First-principles data

We ran DFT-LDA on Mg$_2$PI (space group R3m) and found that its electron band mass is 0.17 m_0.